Compound; Case; Theory; Remark; Hf 4f7/2 binding energy (referenced to the vacuum level of the adsorbate-free surface, calibrated to one measured line) [eV]
a-HfO2 (6.7 OH/nm²); "surface Hf atom (bonded to 6 O, and to O of the adsorbate; 3.0 Å below the adsorbate-free surface's top heavy atom) beside the adsorbed product of the step O-Hf(C5H5)(NMe2)2* + H2O → O-Hf(C5H5)(NMe2)(OH)* + HNMe2 (earlier: HfCp(NMe2)3 binds at O-H and loses NMe2 as HNMe2), θ = 0.84 nm⁻²"; HSE06 ΔSCF on r2SCAN+rVV10 geometries; "its lab check passed, but had no case like this; one small patch, and a learned potential made the glass; its calibration, in a metal, may not carry over; the product may have lower forms; less sure for a transition metal in a compound"; 21.04